First-principles data

We ran rev-vdW-DF2 on the reaction Ru(dmbd)(CO)* → Ru(dmbd)* + CO* on Ru(0001) (dmbd: 2,3-dimethylbutadiene) (remark: this method missed its lab check) and found that its activation energy from the adsorbed reactant is 0.30 eV.
When a slab model of the monoclinic HfO2 (001) surface (P21/c, free-standing, 6 cation layers) (with 2 HCl taken up on each face per 26 Å² cell) is calculated with r2SCAN+rVV10 (remark: the same calculation in HSE06 missed its lab check; sensitive to the arrangement of H; the k-mesh can miss a band edge), the ionisation potential from the bulk valence band maximum averaged over the two faces is 8.96 eV.